amorphous Ta72C18N10, melt-quenched by LDA on PBEsol geometries (remark: a learned potential made the glass) → density of states at the Fermi level 0.54 states/(eV atom)